Crystal & Case & Functional & Remark & Segregation energy at the most stable site, relative to a substitutional site in bulk Rh (negative = favorable segregation) [eV] \\
\hline
P at the Rh Σ3 (112)[1-10] symmetric tilt GB (fcc) & one segregated atom for every 0.71 nm² of boundary & DFT-r2SCAN & this method missed its lab check & -1.41 \\